Computed values

formula  symmetry  theory  result
tetragonal Nb$_{2}$VO$_{3}$  No. 123  r²SCAN  volume 11.9 Å³ per atom
Mo2Sb3P2  P-1  r2SCAN+rVV10  total magnetic moment per atom 0.00 μB per atom